First-principles data

| formula | case | functional | remark | vertical distance from the sheet midplane [Å] |
|---|---|---|---|---|
| one Li adatom on freestanding perfect 1H-WSe2 monolayer with the in-plane lattice expanded by 2% biaxially | in its adsorbed configuration | r2SCAN+rVV10 | this method missed its lab check | 3.11 |